Q: What does r²SCAN give for Ce2CrN3 (Immm)?
A: The magnetic moment per atom is 0.00 Bohr magnetons per atom.

Task: estimate the r²SCAN result for Ti3Ni2Al (Fd-3m).
Answer: magnetic moment per atom 0.26 Bohr magnetons per atom

Task: estimate the r²SCAN result for Y3HfPt4PbBi3 (P-42m).
Answer: magnetic moment per atom 0.00 Bohr magnetons per atom

Q: What does r2SCAN+rVV10 give for CuCo2Se3 (P21/m)?
A: The magnetic moment per atom is 0.00 Bohr magnetons per atom.